DFT results

| Crystal | Symmetry | Functional | Calculated minimum vertical gap between the valence and conduction bands [eV] |
|---|---|---|---|
| CdCu<sub>2</sub>B<sub>2</sub>O<sub>6</sub> | P2<sub>1</sub>/c | HSE | 3.63 |